DFT results

r²SCAN predicts that BaAg3In4 (P4/mmm) has a unit-cell edge length a of 4.697 Å and a unit-cell edge length c of 9.338 Å. LDA gives a zinc atom occupying a magnesium lattice site (5-fold site) in Mg5Si3 (I4/mcm) (site fraction 1/40) (remark: doubtful: the cells may differ in a second way, such as a distortion that only some of them made, so their differences needn't come from the stated change) a D(E) averaged from about 0.4 eV below to about 0.4 eV above EF of 0.337 states/eV per atom. BLYP predicts that ordered SrAuP0.5As0.5 (11-20) (P-6m2) (film 11.0 angstroms in thickness) (remark: doubtful: it includes the strain energy of another functional's geometry) has a γ_surf of 0.5 J/m2. SG4 gives the (110) surface of AgCu6 (Immm) (6.3 Å film) a work function φ of 4.7 eV. HSE06 gives an oxygen atom occupying a nitrogen lattice site in ordered Hf0.5Ti0.5N (R-3m) (site fraction 1/14) an energy of substitution of -1.3 eV. r²SCAN gives Sc5RuAl4 (110) (P4/mmm) (film 9.3 angstroms in thickness) a ⟨dNN⟩ of 2.841 Å, a geometric slab thickness excluding atomic radii of 7.732 Å and a minimum distance between any two atoms of 2.643 Å. HSE06 gives AuCu2Zn (110) (Pmm2) (film 10.8 angstroms in thickness) (remark: doubtful: it includes the strain energy of another functional's geometry) a γ_surf of 1.0 J/m2. BLYP gives FeIrPt6 (C2/m) a D(E) averaged from about 0.4 eV below to about 0.4 eV above EF of 0.943 states/eV per atom, a near-EF spin polarization of 2.14 % and a highest spin moment of any atom of 3.120 μ_B. r²SCAN gives Pt6Al7InSi (P1) a vt (polycrystal) of 2.753 km s⁻¹ and an elastic Debye temperature θD of 361.1 K. r2SCAN+rVV10 gives a sheet of CoTeBr (Pmmn) (2 ML) a cleaving energy of 0.3 J/m2. TPSS predicts that a neutral Ta-on-Al antisite (site 2 of 2) in Al2TaNbO8 (C2) (24-atom cell) has a net μ_spin per cell of 1.994 μ_B and a highest spin moment of any atom of 0.599 μ_B. r2SCAN+D3(BJ) predicts that a neutral oxygen monovacancy (2-fold site) in NaInGe2O6 (C2/c) (supercell size: 40 atoms) has a theoretical width of the largest electronic gap close to EF of 3.270 eV and a theoretical energy separation between the highest filled and lowest empty states of 3.270 eV.